Simulation summary

With DFT-PBEsol, we obtain for CuNiSeTe [R3m] (at 12 gigapascals) a N(E) within ~0.2 eV of EF of 0.573 states/eV per atom and a mean carrier speed at the Fermi energy of 5.918 10⁵ m/s.